First-principles data

Task: estimate the MACE-MPA-0 (machine-learned potential) result for BaReO3 (P63mc) (remark: doubtful: it relaxed to a cell whose proportions differ from the given one's by over 8%).
Answer: V/N 15.2 Å3/atom

Task: estimate the SevenNet-0 (machine-learned potential) result for PtCuAl2 (P3m1).
Answer: formation energy -0.30 eV atom⁻¹

Q: What does SevenNet-0 (machine-learned potential) give for Ni2GeSi (P21/m)?
A: The V/N is 12.9 Å3/atom.

Task: estimate the PET-OMAD-S (machine-learned potential) result for Lu2Sc3N5 (Immm).
Answer: bulk modulus 193 GPa

Q: What does PET-MAD-S 1.6 (machine-learned potential) give for KAuBr2 (P-3m1)?
A: The formation energy is -0.94 eV atom⁻¹.

Task: estimate the DFT-PBEsol result for Sn2TiGeS4Se4 (C2).
Answer: V/N 26.9 Å3/atom

Task: estimate the DFT-PBEsol result for delafossite PdCoO2 (R-3m) (-1% uniaxial deformation along [11-20]).
Answer: V/N 10.0 Å3/atom

Q: What does DFT-PBEsol give for a sheet of TiBr3 (+1.5% uniaxial strain along a shortest lattice vector, other dimensions held)?
A: The N(E) within ~0.2 eV of EF is 0.577 states/eV per atom, the DOS spin polarization near EF is 99.90 %, the maximum local spin moment is 0.782 Bohr magnetons, the ΔE vs. the undeformed cell is 0.890 meV atom⁻¹ and the 2D uniaxial stress σ (positive in tension) is 0.418 N/m.

Q: What does PET-OMat-S (machine-learned potential) give for TiWO5 (Amm2) (-1.2% equibiaxial strain in (001))?
A: The ΔE vs. the undeformed cell is 6.356 meV atom⁻¹ and the mean biaxial stress (tension positive) is -6.425 GPa.

Task: estimate the HSE06@PBE result for GaAl4As5 (Imm2).
Answer: calculated Eg (direct) 2.140 eV

Q: What does PET-OMat-S (machine-learned potential) give for Ag3Cu3In2 (Pmm2) (+1% uniaxial deformation along [100]) (remark: doubtful: it relaxed to a cell whose proportions differ from the given one's by over 8%)?
A: The V/N is 18.0 Å3/atom.

Q: What does MACE-MPA-0 (machine-learned potential) give for CaOsO2S (P4/mmm) (remark: doubtful: it relaxed to a cell whose proportions differ from the given one's by over 8%)?
A: The V/N is 14.9 Å3/atom.

Q: What does DFT (LDA) give for zinc blende SiGe (-1.2% equibiaxial strain in (110))?
A: The ΔE vs. the undeformed cell is 3.771 meV atom⁻¹ and the mean biaxial stress (tension positive) is -2.472 GPa.

Q: What does r2SCAN+D3(BJ) give for WMoS4 (Cm) (-1.2% equibiaxial strain in (100))?
A: The longest Mo bond length in the first coordination shell is 2.400 Å and the (100) out-of-plane strain is 0.638 %.

Task: estimate the DFT-PBEsol result for ZrNbNi2 (Pm).
Answer: formation energy -0.29 eV atom⁻¹

Task: estimate the GW (G0W0@PBE) result for K3BaSe2Br (P4/mmm).
Answer: calculated Eg (direct) 2.122 eV

Task: estimate the AM05 result for KNa2Cl3 (Immm) (+3% uniaxial strain along [100], other dimensions held).
Answer: calculated Eg (direct) 4.892 eV

Task: estimate the DFT-PBE result for Mn2TaSi2 (Pbcm).
Answer: maximum local spin moment 1.640 Bohr magnetons

Task: estimate the DFT-PBE result for ZrWSi (P3m1).
Answer: C13 132.1 GPa, C33 235.3 GPa, C44 75.78 GPa, Drude plasma energy ħω_p averaged over directions 3.866 eV, intraband plasma energy for polarisation parallel to the basal plane 4.211 eV and bare c-axis plasma frequency ωp,c 3.062 eV

Task: estimate the PBE+U result for Fe3OF5 (C2/m).
Answer: V/N 12.3 Å3/atom

Task: estimate the PET-OMAD-S+D3(BJ) (machine-learned potential) result for lanthanum yttriate (P3m1) (ε = +3% along [11-20], all other strain components zero).
Answer: ΔE vs. the undeformed cell 8.103 meV atom⁻¹ and σ (uniaxial, tension positive) 6.695 GPa

Task: estimate the rVV10 result for zinc blende cadmium(II) selenide (F-43m) (ε = +1% along [110], all other strain components zero).
Answer: ΔE vs. the undeformed cell 0.425 meV atom⁻¹ and σ (uniaxial, tension positive) 0.672 GPa

Q: What does DFT-PBEsol give for Al5PAs4 (R3m)?
A: The formation energy is -0.46 eV atom⁻¹.

Q: What does DFT-r2SCAN give for Hf5TiN6 (P4/mmm) (ε = +2% along [100], all other strain components zero)?
A: The calculated bandgap is 0.00 eV.

Task: estimate the DFT-PBE result for Nb2CSi (Pmmn).
Answer: crystal density 6.567 g/cm³, mean nearest-neighbor separation 2.251 Å, a 3.125 Å, length of lattice vector b 4.780 Å, unit cell dimension c 7.648 Å and ⟨d⟩ from the Nb site to its 2 NNs 2.146 Å

Q: What does DFT-PBEsol give for Sn2GeSiO8 (C2/m)?
A: The formation energy is -1.92 eV atom⁻¹.

Task: estimate the optB88-vdW result for a two-dimensional crystal of InGaS2 (remark: doubtful).
Answer: electron affinity χ 4.72 eV

Q: What does DFT (LDA) give for cadmium silicon diarsenide (I-42d) (lattice parameters set to ZnSiAs2 values)?
A: The directionally averaged hole effective mass (harmonic mean) is 0.167 m0.

Task: estimate the HSE06+D3(BJ)-ATM result for In2WO6 (P42/mnm) (-2% biaxial strain in the (001) plane).
Answer: calculated Eg (direct) 2.925 eV

Task: estimate the DFT-PBEsol result for vanadium(III) oxyfluoride (P21/c) (remark: doubtful: it includes the strain energy of another functional's geometry).
Answer: formation energy -2.41 eV atom⁻¹

Task: estimate the DFT-PBE result for HfTiZr2O8 (P-42m) (+1.5% uniaxial deformation along [001]) (remark: doubtful).
Answer: longest O bond length in the first coordination shell 2.134 Å

Q: What does DFT (LDA) give for D022 vanadium trialuminide (+3.6% equibiaxial strain in (001))?
A: The V/N is 14.9 Å3/atom.